{"compound": "W2N", "space_group": "I41/amd", "system": "yttrium substituting for tungsten (YW)", "method": "PBEsol on r²SCAN geometries", "remark": "not checked against measurements; the host's order may not be its lowest", "dissolution energy of Y with elemental bulk Y and W as reference states [eV]": -1.31}